Computed values

| Formula | Symmetry | Functional | Result |
|---|---|---|---|
| TaF5 | Cc | r2SCAN+rVV10 | minimum Ta–F interatomic distance 1.86 Å |
| monoclinic Ba$_{2}$Zn$_{3}$Al$_{2}$ | C2/m, #12 | DFT (r2SCAN) | NN Zn–Zn separation 2.60 Å; minimum Zn–Al interatomic distance 2.63 Å; minimum Ba–Zn interatomic distance 3.37 Å |
| orthorhombic ScAlPo$_{3}$ | Ama2, #40 | r2SCAN+rVV10 | minimum Al–Po interatomic distance 2.68 Å; minimum Sc–Po interatomic distance 2.98 Å |
| hexagonal TmCuGe | P6$_{3}$/mmc, #194 | DFT (r2SCAN) | minimum Cu–Ge interatomic distance 2.40 Å; minimum Tm–Cu interatomic distance 3.02 Å |
| monoclinic Cs$_{4}$ZnH$_{6}$ | Cm, #8 | r2SCAN+rVV10 | minimum Zn–H interatomic distance 1.65 Å; minimum Cs–H interatomic distance 2.83 Å |
| orthorhombic Ti$_{6}$GaSb | Amm2, #38 | DFT (r2SCAN) | NN Ti–Ti separation 2.69 Å; minimum Ti–Ga interatomic distance 2.77 Å; minimum Ti–Sb interatomic distance 2.80 Å |
| monoclinic K$_{5}$Ti$_{2}$S$_{6}$ | C2/c, #15 | r2SCAN+rVV10 | minimum Ti–S interatomic distance 2.24 Å; minimum K–S interatomic distance 3.07 Å |
| tetragonal Pd$_{9}$AgZn$_{2}$ | P4/mmm, #123 | DFT (r2SCAN) | NN Pd–Pd separation 2.72 Å; minimum Pd–Zn interatomic distance 2.72 Å; minimum Pd–Ag interatomic distance 2.77 Å |
| trigonal RbCaNpCl$_{6}$ | P$\bar{3}$1c, #163 | r2SCAN+U | minimum Ca–Cl interatomic distance 2.74 Å; minimum Np–Cl interatomic distance 2.77 Å; minimum Rb–Cl interatomic distance 3.31 Å |
| rhombohedral Na$_{4}$Ce$_{3}$BiS$_{8}$ | R$\bar{3}$m, #166 | DFT (r2SCAN) | minimum Bi–S interatomic distance 2.84 Å; minimum Ce–S interatomic distance 2.85 Å; minimum Na–S interatomic distance 2.95 Å |
| orthorhombic YPtAl$_{2}$ | Cmcm, #63 | DFT (r2SCAN) | minimum Pt–Al interatomic distance 2.55 Å; minimum Y–Pt interatomic distance 2.91 Å |
| triclinic Li$_{2}$CrSnF$_{6}$ | P1, #1 | r2SCAN+U | minimum Li–F interatomic distance 1.87 Å; minimum Cr–F interatomic distance 1.97 Å; minimum Sn–F interatomic distance 2.11 Å |